{"formula": "N2O on the Si(100)-(2×1):Cl surface, one Cl on every dimer atom", "case": "0.85 intact molecules per nm²", "xc": "r²SCAN+rVV10", "remark": "at best metastable, as a reacted form is lower in r2SCAN+rVV10", "deformation energy of the surface [eV]": 0.00, "deformation energy of the adsorbate [eV]": 0.00, "interaction energy of the deformed adsorbate and surface [eV]": -0.15, "nonlocal dispersion term of the adsorption energy [eV]": -0.09, "zero-point energy change on adsorption [eV]": 0.01, "highest harmonic wavenumber of the adsorbate [cm-1]": 2338}
{"formula": "SiH3 adsorbed on the fluorinated m-HfO2(-111) surface with a surface F density of 18.3 nm⁻²", "case": "0.76 intact molecules per nm²", "xc": "r²SCAN+rVV10", "remark": "the surface is metastable, as it has a lower form; a bond of the surface opens", "deformation energy of the surface [eV]": 1.92, "deformation energy of the adsorbate [eV]": 0.01, "interaction energy of the deformed adsorbate and surface [eV]": -2.85, "nonlocal dispersion term of the adsorption energy [eV]": -0.15, "zero-point energy change on adsorption [eV]": 0.16, "highest harmonic wavenumber of the adsorbate [cm-1]": 2342}
{"formula": "trimethylsiloxy-functionalized α-cristobalite SiO2(101) (2.4 OSiMe3 and 2.4 OH per nm²) with adsorbed SiI4", "case": "0.61 intact molecules per nm²", "xc": "r²SCAN+rVV10", "remark": "distant slab atoms move, so it may depend on the cell's size; one of several forms of this termination", "deformation energy of the surface [eV]": 0.05, "deformation energy of the adsorbate [eV]": 0.01, "interaction energy of the deformed adsorbate and surface [eV]": -0.57, "nonlocal dispersion term of the adsorption energy [eV]": -0.47, "zero-point energy change on adsorption [eV]": 0.01, "highest harmonic wavenumber of the adsorbate [cm-1]": 407}